{"compound": "bare W(110)", "system": "tetrakis(dimethylamido)hafnium adsorbed on a full inhibitor layer of isopropanol (bound by iPrOH → C3H7O* + ½ H2; 4.0 per nm²), 1.48 nm² cell", "method": "transition-state theory on optB88-vdW//r2SCAN+rVV10", "remark": "not checked against measurements; with estimated vibrations", "log10(k_des/s⁻¹) for molecular desorption at 150 °C": 9.8, "log10(k_des/s⁻¹) for molecular desorption at 250 °C": 11.6, "log10(k_des/s⁻¹) for molecular desorption at 350 °C": 12.8}
{"compound": "Si(100) (2×1) reconstructed surface with every dimer atom capped by one H", "system": "B2H6 adsorbed, 1.18 nm² cell", "method": "transition-state theory on HSE06-D3(BJ)//r2SCAN+rVV10", "remark": "not checked against measurements", "log10(k_des/s⁻¹) for molecular desorption at 150 °C": 12.6, "log10(k_des/s⁻¹) for molecular desorption at 250 °C": 13.0}
{"compound": "OH-terminated amorphous SiO2 (4.1 OH nm⁻²)", "system": "NH3 adsorbed on a full inhibitor layer of (dimethylamino)trimethylsilane (bound by SiMe3(NMe2) + H* → SiC3H9* + C2H7N; 2.8 per nm²), 1.45 nm² cell", "method": "transition-state theory on rev-vdW-DF2//r2SCAN+rVV10", "remark": "r2SCAN+rVV10 missed its lab check on layers' densities and losses; one patch of a glass that a learned potential made; the slab has a lower form", "log10(k_des/s⁻¹) for molecular desorption at 150 °C": 12.8}
{"compound": "OH-terminated amorphous HfO2 (6.7 OH nm⁻²)", "system": "tricarbonyl(trimethylenemethane)ruthenium adsorbed on a full inhibitor layer of aniline (bound by aniline + OH* → C6H6N* + H2O; 4.2 per nm²), 1.19 nm² cell", "method": "transition-state theory on optB88-vdW//r2SCAN+rVV10", "remark": "not checked against measurements; one patch of a glass that a learned potential made; with estimated vibrations", "log10(k_des/s⁻¹) for molecular desorption at 150 °C": 11.4, "log10(k_des/s⁻¹) for molecular desorption at 250 °C": 12.6}
{"compound": "β-Si3N4(0001) with 6.0 OH and 6.0 NH per nm², carrying the product of O-H* + MoF6 → O-MoF5* + HF", "system": "H2 adsorbed, 1.50 nm² cell", "method": "transition-state theory on HSE06-D3(BJ)//r2SCAN+rVV10", "remark": "not checked against measurements; the slab has a lower form", "log10(k_des/s⁻¹) for molecular desorption at 250 °C": 12.9, "log10(k_des/s⁻¹) for molecular desorption at 350 °C": 12.9, "log10(k_des/s⁻¹) for molecular desorption at 450 °C": 12.8}
{"compound": "bare Ru(0001)", "system": "H2 adsorbed on a full inhibitor layer of 3-hexyne (bound by hexyne → C6H9* + ½ H2; 3.2 per nm²), 1.57 nm² cell", "method": "transition-state theory on rev-vdW-DF2//r2SCAN+rVV10", "remark": "r2SCAN+rVV10 missed its lab check on layers' densities and losses", "log10(k_des/s⁻¹) for molecular desorption at 150 °C": 12.0, "log10(k_des/s⁻¹) for molecular desorption at 250 °C": 12.0, "log10(k_des/s⁻¹) for molecular desorption at 350 °C": 11.9, "log10(k_des/s⁻¹) for molecular desorption at 450 °C": 11.9}
{"compound": "bare Mo(110)", "system": "tricarbonyl(cycloheptatriene)molybdenum adsorbed on a full inhibitor layer of 3-hexyne (bound by hexyne → C6H9* + ½ H2; 3.3 per nm²), less one molecule per cell,, 1.54 nm² cell", "method": "transition-state theory on r2SCAN+rVV10", "remark": "not checked against measurements; with estimated vibrations", "log10(k_des/s⁻¹) for molecular desorption at 150 °C": 12.2}
{"compound": "OH-terminated amorphous Al2O3 (7.2 OH nm⁻²)", "system": "tricarbonyl(trimethylenemethane)ruthenium adsorbed on a full inhibitor layer of aniline (bound by aniline + OH* → C6H6N* + H2O; 4.5 per nm²), less one molecule per cell,, 1.11 nm² cell", "method": "transition-state theory on optB88-vdW//r2SCAN+rVV10", "remark": "not checked against measurements; one patch of a glass that a learned potential made; the slab has a lower form; with estimated vibrations", "log10(k_des/s⁻¹) for molecular desorption at 150 °C": 10.8, "log10(k_des/s⁻¹) for molecular desorption at 250 °C": 12.2, "log10(k_des/s⁻¹) for molecular desorption at 350 °C": 13.0}
{"compound": "Cu2O(100) with 5.6 bridging OH per nm² (a model of copper's native oxide)", "system": "tetrakis(dimethylamido)hafnium adsorbed on a full inhibitor layer of butylphosphonic acid (bound by BuPO3H2 + OH* → PC4H10O3* + H2O; 5.6 per nm²), less one molecule per cell,, 1.43 nm² cell", "method": "transition-state theory on r2SCAN+rVV10", "remark": "not checked against measurements; the reference layer relaxed to a lower form; with estimated vibrations", "log10(k_des/s⁻¹) for molecular desorption at 150 °C": 11.8}
{"compound": "clean Cu(111)", "system": "bis(ethylcyclopentadienyl)ruthenium adsorbed on a full inhibitor layer of 3-hexyne (bound by hexyne → C6H9* + ½ H2; 2.7 per nm²), 1.48 nm² cell", "method": "transition-state theory on rev-vdW-DF2//r2SCAN+rVV10", "remark": "not checked against measurements; with estimated vibrations", "log10(k_des/s⁻¹) for molecular desorption at 150 °C": 12.8}
{"compound": "clean TiN(100)", "system": "bis(ethylcyclopentadienyl)ruthenium adsorbed on a full inhibitor layer of butylphosphonic acid (bound by BuPO3H2 → PC4H10O3* + ½ H2; 5.6 per nm²), less one molecule per cell,, 1.78 nm² cell", "method": "transition-state theory on optB88-vdW//r2SCAN+rVV10", "remark": "not checked against measurements; with estimated vibrations", "log10(k_des/s⁻¹) for molecular desorption at 150 °C": 10.1, "log10(k_des/s⁻¹) for molecular desorption at 250 °C": 11.7, "log10(k_des/s⁻¹) for molecular desorption at 350 °C": 12.7}
{"compound": "Co(0001), with a full layer of H in fcc hollows", "system": "H2 adsorbed, 0.84 nm² cell", "method": "transition-state theory on rev-vdW-DF2//r2SCAN+rVV10", "remark": "not checked against measurements", "log10(k_des/s⁻¹) for molecular desorption at 150 °C": 11.8, "log10(k_des/s⁻¹) for molecular desorption at 250 °C": 11.7, "log10(k_des/s⁻¹) for molecular desorption at 350 °C": 11.6, "log10(k_des/s⁻¹) for molecular desorption at 450 °C": 11.5}